First-principles data

[r2SCAN+rVV10] CaBi₂O₄ (No. 139): sliding energy barrier = 10.52 meV/Å²
[r2SCAN+rVV10] Mg2SI2 (P-3c1): sliding energy barrier = 0.28 meV/Å², interlayer slip barrier (harder-to-shear interface if there are two) = 0.28 meV/Å²
[r2SCAN+D4] HfSiTe (No. 139): sliding energy barrier = 5.18 meV/Å², interlayer slip barrier (harder-to-shear interface if there are two) = 5.18 meV/Å²
[r2SCAN+rVV10] Nb₂PdSe₆ (No. 36): sliding energy barrier = 2.33 meV/Å², interlayer slip barrier (harder-to-shear interface if there are two) = 2.33 meV/Å²
[r2SCAN+rVV10] LiTa₄C₁₄S₈ (No. 143): sliding energy barrier = 0.11 meV/Å², interlayer slip barrier (harder-to-shear interface if there are two) = 0.11 meV/Å²
[r2SCAN+U+rVV10] Co₃Mn₄O₁₄ (No. 5): sliding energy barrier = 0.17 meV/Å², interlayer slip barrier (harder-to-shear interface if there are two) = 0.40 meV/Å²
[r2SCAN+U+rVV10] CuGa2Si4O12 (P21): sliding energy barrier = 3.79 meV/Å², interlayer slip barrier (harder-to-shear interface if there are two) = 3.79 meV/Å²
[vdW-DF-cx] SrCaN (No. 156): sliding energy barrier = 0.25 meV/Å², interlayer slip barrier (harder-to-shear interface if there are two) = 0.49 meV/Å²
[r2SCAN+D4] Sb₂Se₃ (No. 14): sliding energy barrier = 5.03 meV/Å², interlayer slip barrier (harder-to-shear interface if there are two) = 5.03 meV/Å²
[vdW-DF3-opt2] Pd₂S₃ (No. 59): sliding energy barrier = 4.16 meV/Å², interlayer slip barrier (harder-to-shear interface if there are two) = 4.16 meV/Å²
[vdW-DF3-opt2] PbSnSe₂ (No. 38): sliding energy barrier = 1.73 meV/Å²
[r2SCAN+rVV10] TaNi₂Te₂ (No. 62): sliding energy barrier = 1.40 meV/Å², interlayer slip barrier (harder-to-shear interface if there are two) = 1.40 meV/Å²
[r2SCAN+rVV10] Nb₄Mo₁₀P₇S₁₄ (No. 150): sliding energy barrier = 0.35 meV/Å², interlayer slip barrier (harder-to-shear interface if there are two) = 1.17 meV/Å²
[r2SCAN+D4] Al₂ZrTe₄ (No. 164): sliding energy barrier = 1.48 meV/Å², interlayer slip barrier (harder-to-shear interface if there are two) = 1.48 meV/Å²
[r2SCAN+D4] ZrTe2 (P-3c1): sliding energy barrier = 0.24 meV/Å², interlayer slip barrier (harder-to-shear interface if there are two) = 0.24 meV/Å²
[r2SCAN+rVV10] BSe (No. 36): sliding energy barrier = 0.90 meV/Å², interlayer slip barrier (harder-to-shear interface if there are two) = 0.90 meV/Å²
[optB88-vdW] Bi₂Te₃ (No. 165): sliding energy barrier = 0.83 meV/Å², interlayer slip barrier (harder-to-shear interface if there are two) = 0.83 meV/Å²
[r2SCAN+rVV10] Nb₂CSe₂ (No. 165): sliding energy barrier = 0.19 meV/Å², interlayer slip barrier (harder-to-shear interface if there are two) = 0.19 meV/Å²
[r2SCAN+U+rVV10] VF₄ (No. 14): sliding energy barrier = 10.27 meV/Å²
[r2SCAN+D4] GaSeBr (No. 156): sliding energy barrier = 0.84 meV/Å²
[r2SCAN+rVV10] Cs₂La₂S₃ (No. 166): sliding energy barrier = 0.03 meV/Å², interlayer slip barrier (harder-to-shear interface if there are two) = 0.03 meV/Å²
[r2SCAN+rVV10] NiGa₂S₄ (No. 164): sliding energy barrier = 1.50 meV/Å²
[r2SCAN+rVV10] K₂Ca₇ (No. 164): sliding energy barrier = 0.19 meV/Å², interlayer slip barrier (harder-to-shear interface if there are two) = 0.19 meV/Å²
[r2SCAN+rVV10] Hf₂CI₂ (No. 164): sliding energy barrier = 1.98 meV/Å², interlayer slip barrier (harder-to-shear interface if there are two) = 1.98 meV/Å²